First-principles data

r²SCAN predicts that Li2SiO3 (#9) has a m_e* of 0.55 mₑ.

LAK predicts that Cd2PbSe2S2 (Fmm2) has a m_e* of 0.20 mₑ.

r2SCAN+D3(BJ)-ATM predicts that SrScAgSe3 (#63) has a m_e* of 0.79 mₑ.

r²SCAN gives Cs2SnHgBr6 (R-3) (remark: doubtful) a m_e* of 0.18 mₑ.

r²SCAN predicts that LiFeCl6 (P-1) (remark: doubtful) has a m_e* of 1.50 mₑ.

HLE17 gives Sc2InAlN4 (#99) a m_e* of 0.36 mₑ.

LDA predicts that Cs4ZnAsP (R3m) has a m_e* of 0.27 mₑ.

r2SCAN+rVV10 predicts that LiAs3O8 (C2/m) has a m_e* of 0.51 mₑ.

r²SCAN gives TiPdGe (#216) a m_e* of 1.18 mₑ.

PBEsol+D3 gives Li2CaCd2Te4 (#12) a m_e* of 0.18 mₑ.

r2SCAN+rVV10 predicts that LiZnAsO4 (#82) has a m_e* of 0.45 mₑ.

HSE predicts that BaSr3H4As4 (#44) has a m_e* of 0.55 mₑ.